HSE gives a Ti vacancy in a stack of monoclinic HfO2(010) between TiN(001) electrodes with 3.7 more O per nm² (4.2 Å inside the electrode from interface 1, at a site bonded to 6 N, 9.4×10¹³ per cm²) (remark: one site in one model; only its sign was checked against measurements) a shift in electron barrier height (positive if the EWF increases) of 0.00 eV.
HSE predicts that an O vacancy in a stack of orthorhombic Hf0.5Zr0.5O2 sandwiched between TiN(111) electrodes with an O excess of 5.6 nm⁻² (in Hf0.5Zr0.5O2 (orthorhombic), d = 3.8 Å from the outer electrode plane at interface 2, bonded neighbors 1 Hf + 2 Zr, 6.3x10^13 cm^-2) (remark: one site in one model; includes a false magnetism of the electrode; only its sign was checked against measurements) has a shift in electron barrier height (positive if the EWF increases) of 0.03 eV.